At the GGA-PBE level, SnInAu2Sb2 (R3m) ([0001] axis strained uniaxially by +1.5%) shows a V/N of 26.3 Å3/atom. According to GGA-PBEsol, SnTiBa2O6 (P4/mmm) has a computed E_g (direct) of 2.406 eV.